DFT results

According to HSE06, oxygen interstitial near the heterointerface of an amorphous HfO2 film on amorphous Al2O3 (d = 5.5 Å from interface 1 into a-Al2O3, first shell: 1 Al / 1 O (charge +1), 3 Al (charge -2)) (remark: one site in one model; not converged with the cell's size; this method missed its lab check; includes rebonding) has a mass-weighted structural difference between the equilibrium geometries in charge states 0 and -2 of 15.9 amu^½ Å.
According to HISS, a substitutional Cu impurity at the Zr site (CuZr) in monoclinic ZrO2 in P2_1/c (total spin moment of 3 μB in the +2 charge state and 2 μB in the +1 charge state) (remark: the same atoms are lower as another defect; the spin is unsure) has a generalised configuration coordinate offset ΔQ between the +2 and +1 charge states of 2.79 amu^½ Å and a peak atomic displacement for the +2/+1 charge-state pair of 0.16 Å.
According to DD-r2SCAN, the H interstitial (H(i)) in wurtzite BeO in P6_3mc (net magnetization 0 μB (q = +1), 1 μB (q = 0), metastable geometry for q = +1) (remark: one charge is never the lowest (negative U)) has a generalised configuration coordinate offset ΔQ between the +1 and 0 charge states of 1.63 amu^½ Å and a peak atomic displacement for the +1/0 charge-state pair of 0.87 Å.
According to HISS, a substitutional Ta impurity at the Ga site (TaGa) in zinc blende GaP in F-43m (total spin moment of 1 μB in the +1 charge state and 2 μB in the 0 charge state) has a generalised configuration coordinate offset ΔQ between the +1 and 0 charge states of 1.13 amu^½ Å and a peak atomic displacement for the +1/0 charge-state pair of 0.03 Å.
According to DD-r2SCAN, a vacant W site (VW) in tungstenite (WS2) in P6_3/mmc (total spin moment of 0 μB in the 0 charge state and 1 μB in the -1 charge state) has a generalised configuration coordinate offset ΔQ between the 0 and -1 charge states of 1.54 amu^½ Å and a peak atomic displacement for the 0/-1 charge-state pair of 0.06 Å.
According to HSE06, fluorine interstitial near the heterointerface of an amorphous Al2O3 film on amorphous InGaZnO4 (depth 6.3 Å in amorphous InGaZnO4 measured from interface 2, bonds to 2 In in the +1 charge state and to 2 In and 1 Zn in the -1 state) (remark: one site in one model; a metastable level; involves a charge at which the stack's own anions bond to each other; this method missed its lab check; includes rebonding) has a mass-weighted structural difference between the equilibrium geometries in charge states +1 and 0 of 6.3 amu^½ Å.
At the HSE06 level, a complex of a substitutional F impurity at the C site and a vacant C site (FC–VC) in 4H-SiC (both on k sites of C, spin moment 0 μB in charge state +3 and 1 μB in charge state +2, metastable in charge state +3) shows a generalised configuration coordinate offset ΔQ between the +3 and +2 charge states of 1.54 amu^½ Å and a peak atomic displacement for the +3/+2 charge-state pair of 0.19 Å.
At the HISS level, a substitutional K impurity at the Ga site (KGa) in β-Ga2O3 (Ga site with 6 O ligands, mean bond length 2.00 Å, net spin moment 1 μB when the charge is +1 and 0 μB when it is 0) (remark: the same atoms are lower as another defect) shows a generalised configuration coordinate offset ΔQ between the +1 and 0 charge states of 2.64 amu^½ Å and a peak atomic displacement for the +1/0 charge-state pair of 0.20 Å.
At the HSE06 level, a complex of a substitutional Al impurity at the Si site and antisite Si on the N sublattice (AlSi–SiN) in beta-Si3N4 (N site with 3 Si ligands, mean bond length 1.74 Å, net spin moment 1 μB when the charge is -1 and 0 μB when it is -2) (remark: one charge is never the lowest (negative U); the pair isn't bound at some charges) shows a generalised configuration coordinate offset ΔQ between the -1 and -2 charge states of 2.35 amu^½ Å and a peak atomic displacement for the -1/-2 charge-state pair of 0.32 Å.
At the HSE06 level, a near-interface V_Ga at SiO2/GaN(1-100) (0.6 Å from interface 2 on the GaN side, at a site with 3 N and 1 O nearest neighbours) (remark: one site in one model; includes a wider rearrangement of the stack; not converged with the cell's size; this method missed its lab check; includes rebonding) shows a mass-weighted structural difference between the equilibrium geometries in charge states 0 and -3 of 25.3 amu^½ Å.
At the DD-r2SCAN level, S on O's site in rutile SnO2 in P42/mnm (net spin 0 μB at charge +6 and 1 μB at charge +5, in a metastable form at charge +5) (remark: it has rearranged away from the named sites; one charge is never the lowest (negative U); the same atoms are lower as another defect; an unsure charge correction) shows a generalised configuration coordinate offset ΔQ between the +6 and +5 charge states of 6.13 amu^½ Å and a peak atomic displacement for the +6/+5 charge-state pair of 0.63 Å.
According to HSE06, the B interstitial (B(i)) in alpha-quartz SiO2 in P3_221 (net magnetization 1 μB (q = +2), 0 μB (q = +1), metastable geometry for q = +2) (remark: one charge is never the lowest (negative U)) has a generalised configuration coordinate offset ΔQ between the +2 and +1 charge states of 3.78 amu^½ Å and a peak atomic displacement for the +2/+1 charge-state pair of 0.33 Å.